Calculations on rhombohedral HfCo2NiO6 (space group R3, no. 146) ((0001)-plane biaxial strain: +2.4%, cell clamped out of plane) with HSE yield a net spin moment of 0.20 Bohr magnetons per atom. Calculations on hexagonal TiSiC2 (space group P6_3mc, no. 186) with PET-OMat-S (machine-learned potential) (remark: without LO-TO splitting) yield a highest phonon wavenumber at q = 0 (without LO–TO splitting) of 765 cm-1. Calculations on monoclinic HfAg2Rb2Te4 (space group C2/m, no. 12) with r²SCAN yield an average volume per atom of 32.2 Å³/atom. With r²SCAN, we obtain for monoclinic Ga4In3NAs6 (space group Cm, no. 8) an average volume per atom of 23.0 Å³/atom. With r²SCAN, we obtain for cubic AlSc3O (space group Pm-3m, no. 221) (biaxially strained by +3% in the (111) plane) an average DOS within approximately ±0.2 eV of the Fermi level of 0.722 states/eV per atom, a ΔE vs. the undeformed cell of 20.28 meV/atom and an average in-plane stress (tensile positive) of 6.235 GPa. With r2SCAN+rVV10, we obtain for triclinic WV2SiGe5 (space group P1, no. 1) an average volume per atom of 14.2 Å³/atom. Calculations on monoclinic GdLaO3 (space group P2/c, no. 13) with GGA-PBEsol yield an incompressibility of 133 GPa. Calculations on tetragonal Hg8S3Se4Te (space group P4/mmm, no. 123) with TM yield a reflectance at 589 nm of 42.70 %, a refractive index at a wavelength of 589 nm of 3.834, an imaginary part of the refractive index at 589 nm of 1.843, a refractive index at a wavelength of 193 nm of 1.226 and an imaginary part of the refractive index at 193 nm of 1.403.